{"formula": "CNTaV", "sg": "R-3m, #166", "xc": "r2SCAN", "density of states within about 0.2 eV of the Fermi level [states/eV per atom]": 0.379}
{"formula": "Ag3Pt4Sn", "sg": "I4/mmm, #139", "xc": "r²SCAN+rVV10", "density of states within about 0.2 eV of the Fermi level [states/eV per atom]": 0.321}
{"formula": "NbPt2SSe5", "sg": "P3m1", "xc": "HSE06", "density of states within about 0.2 eV of the Fermi level [states/eV per atom]": 0.165}
{"formula": "anti-rutile NTi2", "xc": "r2SCAN", "density of states within about 0.2 eV of the Fermi level [states/eV per atom]": 0.458}
{"formula": "GeIn2SnSr3", "sg": "Imm2, #44", "xc": "optB88-vdW", "density of states within about 0.2 eV of the Fermi level [states/eV per atom]": 0.287}
{"formula": "Ge2PtTi", "sg": "Pmc2_1, #26", "case": "uniaxially strained by -3% along [010]", "xc": "PBEsol", "density of states within about 0.2 eV of the Fermi level [states/eV per atom]": 0.566, "energy relative to the unstrained cell [meV/atom]": 5.302, "uniaxial stress, positive in tension [GPa]": -2.992}
{"formula": "NdPd2Sn2", "sg": "I4/mmm", "xc": "PBEsol", "density of states within about 0.2 eV of the Fermi level [states/eV per atom]": 2.125, "spin polarisation near the Fermi level [%]": 69.27, "largest spin moment on one atom [μB]": 3.179}
{"formula": "TiNbN2", "sg": "P4/mmm", "case": "-1.6% biaxial strain in the (001) plane", "xc": "PBEsol", "density of states within about 0.2 eV of the Fermi level [states/eV per atom]": 0.443, "mean Fermi velocity [10⁵ m/s]": 7.986, "mean in-plane stress, positive in tension [GPa]": -12.67}